DFT results

[HSE06] Ir2MnGa (P4/mmm) (remark: without LO-TO splitting): maximum zone-center phonon frequency (no LO-TO splitting) = 281 1/cm
[SCAN] Ba2CdSeO6 (Fm-3m) (remark: doubtful): hole effective mass (harmonic mean over directions) = 1.488 mₑ
[LDA] Ga2BP3 (Cmc21), +1.5% uniaxial strain along [010], other dimensions held: calculated VBM–CBM gap = 0.97 eV
[PBEsol] TiIrRhCd (F-43m): bulk modulus B0 = 214 GPa
[PBEsol] CdZn4S3Te2 (R3m), ε_biax = -1.5% in the (11-20) plane: lowest zone-center optical phonon frequency (negative if imaginary) = 25.31 1/cm
[SevenNet-l3i5 (machine-learned potential)] In4BPSb4 (R3m): elastic tensor component C44 = 12.98 GPa, ν_VRH = 0.422, empirically estimated Vickers hardness = 0.921 GPa
[r2SCAN] Ta2HfSi6 (C222): electronic density of states near the Fermi level (within about 0.2 eV) = 0.199 states/eV per atom
[PBEsol] AgNi5 (Pmmm): longitudinal wave speed cL in a polycrystal = 5.551 km/s, transverse elastic wave velocity in the polycrystal = 2.834 km/s, θD from elastic constants = 419.1 K